DFT results

Formula & Symmetry & Case & Method & Result \\
\hline
hexagonal Laves phase ZrAl2 & - & - & DFT-LDA & DOS within ~0.4 eV of E_F 0.385 states/eV per atom \\
GaP & - & (110) film, about 8 Å thick, with N for the outermost P & HSE & CBM depth below vacuum 4.73 eV \\
NbW2Si6 & C2/m, no. 12 & (1 0 0) facet, 11.9 Å film & GGA-PBEsol & computed VBM–CBM gap 0.00 eV \\
ordered Cd0.5Hg0.5S & R3m, no. 160 & - & PET-OMat-S (machine-learned potential) & E_f -0.38 eV atom⁻¹ \\